First-principles data

1. Cs3BaSrBiO6 in C2: r²SCAN ΔEf -1.87 eV per atom